Calculated properties

- KLiZn2Br6 (C2/c): r²SCAN+rVV10 conduction-band density-of-states effective mass 0.43 m0, effective density of states in the conduction band at room temperature 7.1e+18 cm⁻³, energy separation to the next conduction band 0.63 eV, effective hole mass 5.5 m0, effective hole mass for density of states calculations 6.9 m0, valence band effective density of states Nv at room temperature 4.5e+20 cm⁻³